Calculated properties

DFT-PBEsol gives tetragonal ordered Hf0.5Zr0.5O2 (#119) a minimum optical phonon frequency ω_min at the Γ point (imaginary modes negative) of 127.1 cm^-1, an average high-frequency dielectric constant of 4.308, a mean long-wavelength refractive index of 2.075 and a linear birefringence (e-ray index minus o-ray index) of -0.036.
DFT-PBE predicts that tetragonal Si3GeSn2 (#119) (at p = 3 GPa) has a minimum optical phonon frequency ω_min at the Γ point (imaginary modes negative) of 60.83 cm^-1.
PET-OMat-S (machine-learned potential) predicts that trigonal ordered Hf0.25Zr0.25Ti0.5Cr2 (#156) has a minimum optical phonon frequency ω_min at the Γ point (imaginary modes negative) of 111.8 cm^-1.
DFT (LDA) gives CuAu-ordered Ga0.5In0.5Sb (at p = 1.5 GPa) a minimum optical phonon frequency ω_min at the Γ point (imaginary modes negative) of 37.01 cm^-1.
PET-OMat-S (machine-learned potential) gives ZrHfN2 (P-6m2) a minimum optical phonon frequency ω_min at the Γ point (imaginary modes negative) of 144.5 cm^-1.
DFT-PBEsol gives tetragonal GeCS4 (#82) a minimum optical phonon frequency ω_min at the Γ point (imaginary modes negative) of 112.3 cm^-1, an average high-frequency dielectric constant of 7.255, a mean long-wavelength refractive index of 2.693 and a linear birefringence (e-ray index minus o-ray index) of 0.045.
DFT (r2SCAN) gives a two-dimensional structure of Bi2Te3 (biaxial strain ε∥ = +1.5%) a minimum optical phonon frequency ω_min at the Γ point (imaginary modes negative) of 35.33 cm^-1.
DFT (r2SCAN) predicts that cubic LiCdPtSn (#216) has a minimum optical phonon frequency ω_min at the Γ point (imaginary modes negative) of 106.8 cm^-1.
DFT (r2SCAN) predicts that lonsdaleite Si ((0001) plane strained biaxially by -2.25%) has a minimum optical phonon frequency ω_min at the Γ point (imaginary modes negative) of 105.7 cm^-1.
MACE-MPA-0 (machine-learned potential) predicts that a sheet of Ga2TeSe has a minimum optical phonon frequency ω_min at the Γ point (imaginary modes negative) of 47.88 cm^-1.
DFT-PBEsol gives Sc3C2F (P-3m1) a minimum optical phonon frequency ω_min at the Γ point (imaginary modes negative) of 76.81 cm^-1.
DFT-PBEsol gives Sn2ZrTiO6 (Pmm2) (on the lattice of Pb2ZrTiO6) a minimum optical phonon frequency ω_min at the Γ point (imaginary modes negative) of -80.37 cm^-1, an average high-frequency dielectric constant of 6.841 and a mean long-wavelength refractive index of 2.615.
PET-OMat-S (machine-learned potential) predicts that monoclinic ScRh3Co3P4 (#6) has a minimum optical phonon frequency ω_min at the Γ point (imaginary modes negative) of 57.31 cm^-1.
SevenNet-0 (machine-learned potential) predicts that rhombohedral ordered Mg0.4Zn0.6O (#160) has a minimum optical phonon frequency ω_min at the Γ point (imaginary modes negative) of 60.95 cm^-1.
PET-OMAD-S (machine-learned potential) gives hexagonal Ag3I2Br (#187) a minimum optical phonon frequency ω_min at the Γ point (imaginary modes negative) of -29.48 cm^-1.
SevenNet-0 (machine-learned potential) predicts that tetragonal CsKNO8Br (#119) has a minimum optical phonon frequency ω_min at the Γ point (imaginary modes negative) of 25.44 cm^-1.
rigid-ion Morse (force field) gives Mg2ZnO3 (I4/mmm) (-0.8% uniaxial strain along [100]) a minimum optical phonon frequency ω_min at the Γ point (imaginary modes negative) of 169.4 cm^-1.
PET-MAD-S 1.6 (machine-learned potential) predicts that hexagonal Na6SbBi (#187) has a minimum optical phonon frequency ω_min at the Γ point (imaginary modes negative) of 35.49 cm^-1.
SevenNet-0 (machine-learned potential) predicts that cubic CuCoAl2 (#225) has a minimum optical phonon frequency ω_min at the Γ point (imaginary modes negative) of 102.0 cm^-1.
DFT-PBEsol predicts that rhombohedral ScAlO3 (#160) has a minimum optical phonon frequency ω_min at the Γ point (imaginary modes negative) of 205.6 cm^-1, an average high-frequency dielectric constant of 4.096, a mean long-wavelength refractive index of 2.024 and a linear birefringence (e-ray index minus o-ray index) of -0.112.
PET-OMat-S (machine-learned potential) gives zinc blende MnN ((110) plane strained biaxially by -2%) a minimum optical phonon frequency ω_min at the Γ point (imaginary modes negative) of 556.6 cm^-1.
SevenNet-0 (machine-learned potential) predicts that orthorhombic NiAgCuIn (#47) has a minimum optical phonon frequency ω_min at the Γ point (imaginary modes negative) of 69.49 cm^-1.
MACE-MPA-0 (machine-learned potential) predicts that PbSb2Te4 (I-4m2) has a minimum optical phonon frequency ω_min at the Γ point (imaginary modes negative) of -104.1 cm^-1.
PET-OMat-S (machine-learned potential) predicts that tetragonal FePtNi (#107) has a minimum optical phonon frequency ω_min at the Γ point (imaginary modes negative) of 151.6 cm^-1.